First-principles data

Crystal  Symmetry  Case  Method  Remark  Result
BaEuCoAgAs2  Pmm2, #25  (1,1) superlattice  PBEsol  -  net magnetic moment 1.23 μB per atom
Be2Fe2CoNiSi2  P-4m2, #115  (1,1) superlattice  PBEsol  -  volume 9.5 Å³ per atom
FeBr2 (iron dibromide)  -  sheet, parallel bilayer, Br-on-Br stacking  rev-vdW-DF2  -  density of states within about 0.2 eV of the Fermi level 0.936 states/eV per atom; spin polarisation near the Fermi level -100 %; largest spin moment on one atom 3.451 μB; binding energy of the two layers 0.163 J/m²
SiSSe  -  sheet  HSE06@PBE  doubtful  electron affinity 4.98 eV